With PBEsol on HSE06 geometries, we obtain for a pair made of a native oxygen interstitial and a niobium atom occupying a zirconium lattice site (O_i–Nb_Zr) in monoclinic ZrO2 [P2_1/c] (charge -2, spin 1/2, about C1 symmetry, nucleus: Zr with 8 O at 2.08 to 2.52 Å, 3.39 Å from the atom with the most spin) (remark: hardly checked against measurements for such a metal; the isotropic part lacks core polarization) a Zr-91 spin-dipolar hyperfine constant A_dip (A∥ = A_iso + 2A_dip) of 0.45 MHz.